Computed values

HSEsol predicts that cupric oxide [P42/mmc, #131] has a N(E) within ~0.4 eV of E_F of 0.380 states/eV per atom.